Calculated properties

HSE06+BSE run on ilmenite MgTiO3, R-3 site ordering, fraction of unlike pairs = 25% finished: binding energy of the first direct exciton = 0.891 eV, spectral position of the lowest-energy bright exciton = 4.535 eV, real part of the complex refractive index at 589 nm with excitonic effects = 2.207 [measured: MgTiO3 (geikielite (hexagonal), R-3): refractive index = 2.19 (mean index)]